Computed values

The (100) surface of LaPd2Sb2 (P4/nmm) (4.6 Å film) was studied in AM05 (remark: doubtful: it includes the strain energy of another functional's geometry), where its surface energy γ equals 0.79 J/m².
The (0001) surface of CrSi2-type tantalum digermanide (11.3 Å thick film) was studied in PBE, where its nearest-neighbor distance averaged over all atoms equals 2.617 Å, its film thickness measured between the outermost atomic centers equals 9.521 Å and its shortest interatomic distance equals 2.568 Å.
The (11-20) surface of TiAl (P-6m2) (5.8 Å film) was studied in PBE, where its surface energy γ equals 1.46 J/m².
Within PBE+D3, the (100) surface of orthorhombic zinc germanium nitride (Pna2_1, No. 33) (11.0 Å thick film) (remark: doubtful: it includes the strain energy of another functional's geometry) is found to have a surface energy γ of 2.03 J/m².